With DFT-r2SCAN, we obtain for PbZnSn2Se4 (space group Pmmm) (on the lattice of PbCdSn2Se4) a computed band gap Eg of 0.00 eV. With MS2, we obtain for Hf3TiSe5Te3 (space group P3m1) a computed band gap Eg of 0.00 eV.